At the r2SCAN+rVV10 level, GeBi$_4$STe$_6$ (P-3m1, trigonal) shows a hole conductivity effective mass (directional harmonic mean) of 0.195 m_0.
At the LAK level, hexagonal La2O3 (P-3m1) (+2% uniaxial strain along [11-20]) shows an effective mass of electrons of 1.29 m_0.
At the DFT (r2SCAN) level, V$_7$Mo$_2$ (C2/m, monoclinic) shows a d$_{min}$(Mo–first shell) of 2.577 Å and a maximum first-shell bond length around molybdenum of 2.631 Å.
According to hybrid DFT (HSE06), BaGdGe2 (Cmcm) (remark: doubtful: it includes the strain energy of another functional's geometry) has a formation energy per atom of -0.73 eV/atom.
At the PET-MAD-S 1.6 (machine-learned potential) level, Sr$_2$PdCd (P4/mmm, tetragonal) shows a bulk modulus of 36 GPa.
According to DFT-PBEsol, Sc$_4$NiPt$_2$Pd (R-3m, rhombohedral) has a formation energy per atom of -0.97 eV/atom.
At the MACE-MPA-0 (machine-learned potential) level, In$_2$PbFeCl$_6$ (R-3, rhombohedral) (-1.6% uniaxial strain along [11-20]) shows a total energy per atom referenced to zero strain of 0.384 meV/atom and a uniaxial stress (+ tensile, − compressive) of -0.252 GPa.
At the DFT (r2SCAN) level, BAl6P2As5 (Imm2) shows a unit-cell parameter a of 3.861 Å, a length of lattice vector b of 3.870 Å, a c-axis lattice parameter of 39.00 Å, a density ρ of 3.472 g/cm3, a mean nearest-neighbour distance of 2.367 Å and a d$_{min}$(Al–first shell) of 2.366 Å.